Simulation summary

A Cr atom (in C4CrO4; bonded to 4 C, and to 3 Ir of the surface) of reacted Cr(CO)6 (split into C4CrO4 (on Ir), CO2 (with O from the slab, with no bond to the surface) and CO (on Ir)) on (2×2) phase of fcc-site O on Ir(111) at 1/4 ML coverage (coverage 0.98 per nm²) was studied in RPBE ΔSCF on r2SCAN+rVV10 geometries (remark: its lab check passed, but had no case like this; its calibration, in a metal, may not carry over; other products may be lower; less sure for a transition metal in a compound), where its core-level Cr 2p3/2 binding energy (from the Fermi level, calibrated to one measured line) equals 574.12 eV.